Simulation summary

r²SCAN+rVV10 gives C16H12FeN6S4 (P21/c) a states at the Fermi level of 0.13 per eV per atom.

r²SCAN predicts that Sr5Au4Sn (P4/mmm) has a states at the Fermi level of 0.60 per eV per atom.

r²SCAN predicts that Y₅Si₂B₈ (P4/mbm, tetragonal) has a states at the Fermi level of 0.29 per eV per atom.

r²SCAN predicts that ordered Ni₃Ga₀.₅Al₀.₅ (P4/mmm, tetragonal) has a states at the Fermi level of 0.51 per eV per atom.

r²SCAN predicts that Y2AgO2 (I4/mmm) has a states at the Fermi level of 0.17 per eV per atom.

r²SCAN predicts that LuPtP (P6̄m2, hexagonal) has a states at the Fermi level of 0.32 per eV per atom.

r²SCAN predicts that Zr₂CoIr₂CuAl₂ (P4̄m2, tetragonal) has a states at the Fermi level of 0.47 per eV per atom.

r²SCAN gives La₂Rh₄Ga₃Al (P4̄m2, tetragonal) a states at the Fermi level of 0.45 per eV per atom.